DFT results

When the (100) surface of Al2Cu [C2/m] (8.0 Å film) is calculated with DFT (LDA), the work function is 4.3 eV.